Q: What does r2SCAN+rVV10 give for one Kr atom in amorphous Ga2O3 (at one cell's bottleneck, in a ring of 6 Ga and 6 O atoms, centred 1.23 Å from the nearest atom of the undisturbed glass, closest contact Kr to O 2.53 Å) (remark: a learned potential made the glass; bonds of the glass change; a lower path may be missing)?
A: The length of the diffusive jump over the energy barrier is 2.4 angstrom, the largest shift in position of a glass atom from before to after the hop is 1.9 angstrom, the ΔE‡ for that one hop from the shallower to the deeper site (coarser settings) is 0.10 eV and the single-hop migration barrier from the deeper site (coarser settings) is 2.31 eV.

Task: estimate the r2SCAN+rVV10 result for one NO molecule in porous organosilicate glass (SiCOH) with two methyl groups to three Si (modelled as Si27C18O45H54) (at one cell's bottleneck, centred 2.6 Å from the nearest atom of the undisturbed glass, closest contact N to H 2.72 Å) (remark: the glass is a bond-switching model; the search can miss sites where the gas takes an electron or reacts; the top is approximate, as no saddle converged).
Answer: length of the diffusive jump over the energy barrier 6.2 angstrom, largest shift in position of a glass atom from before to after the hop 0.2 angstrom, ΔE‡ for that one hop from the shallower to the deeper site (coarser settings) 0.07 eV and single-hop migration barrier from the deeper site (coarser settings) 0.12 eV

Task: estimate the r2SCAN+rVV10 result for one N2 molecule in amorphous Y2O3 (at one cell's bottleneck, in a ring of 4 Y and 4 O atoms, centred 1.4 Å from the nearest atom of the undisturbed glass, closest contact N to O 2.30 Å) (remark: a learned potential made the glass; bonds of the glass change; one of the path's saddles is unconfirmed, so the barrier may be too low; a lower path may be missing).
Answer: length of the diffusive jump over the energy barrier 6.1 angstrom, largest shift in position of a glass atom from before to after the hop 1.3 angstrom, ΔE‡ for that one hop from the shallower to the deeper site (coarser settings) 2.58 eV and single-hop migration barrier from the deeper site (coarser settings) 3.02 eV